First-principles data

## ZrPtSi$_2$ [R$\bar{3}$m]
DFT-PBEsol results
computed band gap: 0.00 eV

## L21 TiCu$_2$Al, ε$_{biax}$ = +1.6% in the (001) plane
DFT (LDA) results
density of states within about 0.2 eV of the Fermi level: 0.413 states/eV per atom
mean Fermi velocity: 5.003 10⁵ m/s
energy relative to the unstrained cell: 2.696 meV/atom
mean in-plane stress, positive in tension: 2.389 GPa

## Ag$_3$AuSn [Cm]
DFT-PBEsol results
longitudinal speed of sound in a polycrystal: 3.501 km/s
transverse speed of sound in a polycrystal: 1.453 km/s
elastic Debye temperature: 187.2 K

## Zr$_3$C$_2$ [P$\bar{3}$m1]
DFT-r2SCAN results
density of states within about 0.2 eV of the Fermi level: 0.495 states/eV per atom

## Mg2GaPN4 [Pmn21], -1.6% biaxial strain in the (001) plane
DFT-PBEsol results
energy relative to the unstrained cell: 6.349 meV/atom
mean in-plane stress, positive in tension: -5.926 GPa

## GaBAs$_2$ [P3m1], ε$_{biax}$ = -1.2% in the (0001) plane
PET-OMAD-S+D3(BJ) (machine-learned potential) results
volume: 17.1 Å³/atom

## K$_2$LiP [R3m]
DFT-PBEsol results
remark: without LO-TO splitting
top optical phonon: 297 cm-1

## In2AlAs2Sb [P3m1], on the lattice of In2AlP2Sb
MACE-MPA-0 (machine-learned potential) results
lowest optical phonon at the zone centre (negative if imaginary): 31.95 cm⁻¹

## LaNiCuGa [R3m], -1.5% [1$\bar{1}$00] uniaxial strain
DFT-PBEsol results
remark: without LO-TO splitting
top optical phonon: 248 cm-1

## Co$_2$CrSe$_4$ [P$\bar{4}$2m]
rVV10 results
bulk modulus: 31 GPa

## cadmium cyanamide [R$\bar{3}$m], ε$_{biax}$ = +1% in the (0001) plane, all other strains zero
DFT-PBEsol results
static permittivity: 12.9

## V4MoAl [P4/mmm]
DFT-PBEsol results
energy of formation: -0.12 eV/atom

## ordered Ta$_{1.5}$Nb$_{1.5}$C$_2$ [Amm2]
DFT-r2SCAN results
mean distance from Ta to its 4 nearest neighbours: 2.379 Å

## Cd2Hg4SOTe4 [C2]
DFT-r2SCAN results
mean distance from the Hg site to its first shell of neighbours: 2.732 Å

## LaRu$_2$Ge$_2$ [I4/mmm]
DFT-PBEsol results
lowest optical phonon at the zone centre (negative if imaginary): 104.8 cm⁻¹

## Ta3Se2 [I4/mmm]
rVV10 results
elastic constant C33: 60.99 GPa
elastic constant C44: 10.88 GPa
Poisson's ratio (Hill average): 0.288